DFT results

fluorite-type BaCl2, [001] axis strained by +1.5%, remaining dimensions unchanged | GW (G0W0@PBE) | computed electronic band gap 7.61 eV
rhombohedral Ru3Sn2 [R-3m] | DFT-PBEsol | density ρ 10.35 g cm⁻³ | average nearest-neighbor distance 2.682 Å | a 5.547 Å | unit-cell parameter c 19.54 Å | mean Ru-site bond distance (CN = 11) 2.745 Å